Calculated properties

We ran MACE-MPA-0 (machine-learned potential) on TiNbSi4 (F222, No. 22) (-3.6% uniaxial deformation along [010], cell otherwise fixed) and found that its energy relative to the unstrained cell is 19.80 meV/atom and its uniaxial stress, positive in tension is -12.50 GPa.
When Rb2TeSeS4 (P1) (+1.2% uniaxial strain along [001]) is calculated with PET-OMat-S (machine-learned potential), the energy relative to the unstrained cell is 0.131 meV/atom and the uniaxial stress, positive in tension is 0.101 GPa.
When Pd2AuAgSn4 (P-3m1) (+1% uniaxial strain along [0001]) is calculated with DFT-PBEsol (remark: doubtful), the energy relative to the unstrained cell is 0.417 meV/atom.
When ordered Sn0.6Si0.4 (R-3m, No. 166) (+2% equibiaxial strain in (0001)) is calculated with GFN1-xTB (tight binding), the energy relative to the unstrained cell is 7.257 meV/atom and the mean in-plane stress, positive in tension is 2.091 GPa.
We ran DFT (r2SCAN) on ordered Cd0.625Hg0.375Se0.75Te0.25 (R3m, No. 160) (under uniaxial strain of +1.5% in the [1-100] direction) and found that its energy relative to the unstrained cell is 0.802 meV/atom and its uniaxial stress, positive in tension is 0.598 GPa.
When BaMnOsO6 (P312, No. 149) (-3% equibiaxial strain in (0001)) is calculated with SevenNet-0 (machine-learned potential), the energy relative to the unstrained cell is 13.57 meV/atom and the mean in-plane stress, positive in tension is -4.585 GPa.
We ran PET-OMat-S (machine-learned potential) on Ni2Cu (P-3m1, No. 164) (+1.5% equibiaxial strain in (0001)) and found that its energy relative to the unstrained cell is 5.514 meV/atom and its mean in-plane stress, positive in tension is 5.118 GPa.
We ran MS0 on ReO3-type WO3 (+1.5% shear deformation between [110] and [001]) and found that its energy relative to the unstrained cell is 0.713 meV/atom and its shear stress is 1.090 GPa.
We ran PET-OMat-S (machine-learned potential) on YTi2N3 (I4/mmm, No. 139) (-1% equibiaxial strain in (001)) and found that its energy relative to the unstrained cell is 3.377 meV/atom and its mean in-plane stress, positive in tension is -4.891 GPa.
We ran DFT-PBEsol on Ru2BiO6 (P-31m, No. 162) (+2% equibiaxial strain in (0001)) and found that its energy relative to the unstrained cell is 6.449 meV/atom and its mean in-plane stress, positive in tension is 4.367 GPa.
When epsilon-Fe (under uniaxial strain of +3% in the [1-100] direction) is calculated with PET-OMat-S (machine-learned potential), the energy relative to the unstrained cell is 8.701 meV/atom and the uniaxial stress, positive in tension is 8.717 GPa.
We ran PET-MAD-S 1.6 (machine-learned potential) on Pd5Cu4 (I4/mmm, No. 139) (-1% equibiaxial strain in (100)) and found that its energy relative to the unstrained cell is 1.855 meV/atom and its mean in-plane stress, positive in tension is -2.199 GPa.
We ran PET-OMat-S+D3(BJ) (machine-learned potential) on chalcopyrite ZnSiP2 (+0.8% equibiaxial strain in (001)) and found that its energy relative to the unstrained cell is 1.117 meV/atom and its mean in-plane stress, positive in tension is 1.153 GPa.
When ordered Zn0.5Hg0.5S0.25Se0.75 (P3m1, No. 156) (+1.6% equibiaxial strain in (0001)) is calculated with DFT (r2SCAN), the energy relative to the unstrained cell is 3.848 meV/atom and the mean in-plane stress, positive in tension is 1.562 GPa.
We ran MACE-MPA-0 (machine-learned potential) on Mg2Cd3S3Se2 (Imm2) (-0.5% uniaxial strain along [001]) and found that its energy relative to the unstrained cell is 0.047 meV/atom and its uniaxial stress, positive in tension is -0.113 GPa.
We ran EAM (force field) on CoPt2Ni8 (C2/m) (-1% biaxial strain in the (010) plane) and found that its energy relative to the unstrained cell is 1.396 meV/atom and its mean in-plane stress, positive in tension is -2.012 GPa.
When SnGe2SSe5 (Cm, No. 8) (biaxially strained by +2.4% in the (001) plane, cell otherwise fixed) is calculated with r2SCAN+D3(BJ), the energy relative to the unstrained cell is 13.03 meV/atom and the mean in-plane stress, positive in tension is 3.574 GPa.
When L12 PtCu3 (under uniaxial strain of -1.5% in the [110] direction) is calculated with MACE-MPA-0 (machine-learned potential), the energy relative to the unstrained cell is 1.579 meV/atom and the uniaxial stress, positive in tension is -2.685 GPa.
We ran SevenNet-l3i5+D3(BJ) (machine-learned potential) on Ga2TeSe2 (P1, No. 1) (+1.2% equibiaxial strain in (001)) and found that its energy relative to the unstrained cell is 1.786 meV/atom and its mean in-plane stress, positive in tension is 0.865 GPa.
We ran PET-OMat-S (machine-learned potential) on L12 PdCu3 (Pm-3m, No. 221) (under uniaxial strain of -2% in the [111] direction) and found that its energy relative to the unstrained cell is 3.448 meV/atom and its uniaxial stress, positive in tension is -4.305 GPa.
We ran PET-OMat-S (machine-learned potential) on Gd2CN2O2 (P-3m1, No. 164) (biaxially strained by +1.5% in the (0001) plane, cell otherwise fixed) and found that its energy relative to the unstrained cell is 4.735 meV/atom and its mean in-plane stress, positive in tension is 3.337 GPa.
We ran CHGNet 0.3.0 (machine-learned potential) on TiW2CrN4 (P3m1, No. 156) (-3.6% equibiaxial strain in (0001)) and found that its energy relative to the unstrained cell is 32.86 meV/atom and its mean in-plane stress, positive in tension is -17.21 GPa.
We ran PBEsol+D3 on Ga2TeS (R3m) (-3% uniaxial strain along [1-100], other dimensions held) and found that its energy relative to the unstrained cell is 6.041 meV/atom and its uniaxial stress, positive in tension is -2.656 GPa.
We ran SOGGA on Ag2GeS3 (Cmc21, No. 36) (under uniaxial strain of -1.2% in the [010] direction) and found that its energy relative to the unstrained cell is 0.459 meV/atom and its uniaxial stress, positive in tension is -0.543 GPa.